rVV10+SOC predicts that Ni₅Cu [P4/mmm] has an average DOS within approximately ±0.2 eV of the Fermi level of 1.450 states/eV per atom, a max. atomic spin moment m_s of 0.649 μ_B and a largest single-atom μ_orb (magnitude) of 0.046 μ_B. GGA-PBEsol gives LuSc₂S₃ [P3̄m1] a theoretical band gap E_g of 0.00 eV. r2SCAN+D3(BJ) predicts that AgCuCdSiSe4 [I-4] (+3.6% uniaxial strain along [110]) has a volume of 23.7 Å³/atom. GGA-PBEsol gives orthorhombic zirconium molybdate (under biaxial strain of +1.6% in the (001) plane) a lowest optical phonon frequency at Γ (imaginary shown as negative) of 35.97 cm-1, a mean electronic dielectric constant ε_∞ of 3.691 and a polarization-averaged long-wavelength refractive index of 1.921. r²SCAN predicts that BaMnSO [P2₁/m] (+2% (010) biaxial strain, out-of-plane dimension fixed) has a maximum zone-centre phonon frequency ω_max of the modelled cell of 629.1 cm-1, a max. atomic spin moment m_s of 3.907 μ_B, an E(ε) − E(0) of 7.435 meV/atom and a mean biaxial stress (tension positive) of 2.788 GPa. MS0 predicts that Hf4CN3 [Pm-3m] has an average DOS within approximately ±0.2 eV of the Fermi level of 0.257 states/eV per atom. GGA-PBEsol gives GaAlSb₂ [Pmm2] (remark: doubtful) a static dielectric constant ε_0 of 17.1. MACE-MPA-0 (machine-learned potential) gives CdLaCuGa2 [I-4m2] a Hill-averaged shear modulus G_H of 35.56 GPa, a modulus of elasticity (Hill average) of 90.82 GPa, a C11 of 115.1 GPa, a C12 of 36.64 GPa, a C13 of 53.62 GPa and a C33 of 93.61 GPa.